[r2SCAN] Pd17In4Se4 in I4/m, No. 87: electrons per atom (filled shells, Pd 4d) = 9.3, band centre from the Fermi level (filled shells, Pd 4d) = -2.76 eV, electrons per atom (filled shells, In 5s) = 1.1, band centre from the Fermi level (filled shells, In 5s) = -6.10 eV, electrons per atom (filled shells, In 5p) = 1.9, band centre from the Fermi level (filled shells, In 5p) = -3.72 eV
[r2SCAN] AmMgH4 in Cmc21: electrons per atom (filled shells, Am 6d) = 2.0, band centre from the Fermi level (filled shells, Am 6d) = -4.82 eV, electrons per atom (filled shells, Am 5f) = 6.8, band centre from the Fermi level (filled shells, Am 5f) = -0.77 eV, electrons per atom (filled shells, H 1s) = 1.3, band centre from the Fermi level (filled shells, H 1s) = -5.10 eV